Simulation summary

We ran rev-vdW-DF2 on WTiMo2S8 (space group P-6m2) and found that its enthalpy of formation is -1.08 eV/atom. We ran DFT (PBEsol) on hexagonal WO3 (space group P6/mmm) and found that its bulk modulus K is 186 GPa. Measurements on WO3 (P21/c) find a bulk modulus of 27 GPa.